According to PBEsol, SnSi3Ge4 (space group Amm2) (-1% biaxial strain in the (010) plane) has a volume of 23.3 Å³/atom. At the PBEsol level, ZrTaCSi (space group R3m) shows a volume of 14.8 Å³/atom. At the SevenNet-0 (machine-learned potential) level, Ba2FeNbO6 (space group Amm2) (-1.6% biaxial strain in the (001) plane) shows a volume of 13.8 Å³/atom. At the PBE level, AgBrSeSr (space group #129) shows a volume of 26.8 Å³/atom.